cubic cadmium telluride, P–Ag complex (P(Te)–Ag(Cd)) by r2SCAN (remark: the host may rearrange around Ag_Cd–P_Te(0)) => transition level above valence band (+2/0) -0.15 eV, transition level above valence band (0/-1) 0.13 eV